Computed values

| Formula | Symmetry | Functional | Remark | Computed band gap [eV] |
|---|---|---|---|---|
| trigonal Sn2GeSe3 | P-3m1, #164 | HSE06 | doubtful: the step to a band edge, which was taken from another method's bands, may not hold here | 0.0 |